First-principles data

* monoclinic hafnium oxide, defect pair of hydrogen in an interstitial position and a scandium-on-hafnium substitution (H_i–Sc_Hf), total magnetization (μB): 1 for q = -1, 0 for q = -2: DD-r2SCAN (remark: one charge is never the lowest (negative U); the pair isn't bound at some charges) (−/2−) charge transition level above the VBM 3.45 eV, (−/2−) charge transition level below the CBM 3.13 eV